Simulation summary

1. Nb3W (Cmme), (113) surface: r2SCAN surface energy σ 2.61 J m-2
2. Ba4HgSi (P2_1/m): r2SCAN maximum local moment m_max 0.16 μ_B, saturation magnetization 0.00 T, magnitude of the spin polarisation P at the Fermi energy 0.00 %, energy gain of the FM state over the most stable alternative spin configuration -15 meV per magnetic atom
3. CuZnSe2 (R3m): r2SCAN photon-energy span of the optically clear window above the lowest-lying plasmon mode 0.46 eV, width of the photon-energy range with indefinite permittivity 0.00 eV, metric chroma (C*) 26, lightness index L* 34, CIELAB red–green component 23, CIELAB b* -12
4. Sc3S4 (Cmmm): r2SCAN photon-energy span of the optically clear window above the lowest-lying plasmon mode 1.24 eV, width of the photon-energy range with indefinite permittivity 0.11 eV, metric chroma (C*) 18, lightness index L* 48, CIELAB red–green component -3, CIELAB b* -18
5. HfGeO4 (Cmcm): r2SCANh ΔEf -2.69 eV atom⁻¹
6. Ta2Mo2O11 (P-1): HSEsol net magnetization 0.00 μ_B/atom
7. Ag3Cd3In (Ama2): PBEsol density ρ 9.74 g/cm3, DOS at the Fermi level 0.27 per eV per atom
8. CuNbO3 (R3c): HSE06 calculated electronic band gap 1.80 eV [experiment: CuNbO3 (monoclinic, C2/m): band gap = 2.0 eV]
9. Y2ZnGaGeAsO2 (R3m): TASK calculated electronic band gap 0.92 eV
10. Li6LaAs3 (R-3m), temperature: 300: Boltzmann equation in r2SCAN orientation-averaged phonon thermal conductivity at room temperature from r²SCAN Boltzmann transport calculations 2.13 W/(m K), smallest principal value of the lattice thermal conductivity tensor at room temperature from the Boltzmann transport equation with r²SCAN 1.84 W/(m K), r2SCAN Boltzmann-transport lattice thermal conductivity anisotropy (highest/lowest direction) at room temperature 1.24, average phonon broadening relative to mode frequency at room temperature from the BTE with the r2SCAN functional 4.50 %, fractional contribution of intermode tunnelling to κph at room temperature from the phonon Boltzmann equation in r2SCAN 17.00 %
11. CaDy16HfSe8S19 (Cm), gap: G0W0, wavelength: 589, thickness: 500: G₀W₀@r2SCAN (remark: 4f levels left out) calculated G0W0 band gap to which the spectrum is shifted 1.59 eV, one-shot GW band gap 1.59 eV
12. NbS3 (P2_1/m): vdW-DF-cx net magnetization 0.00 μ_B/atom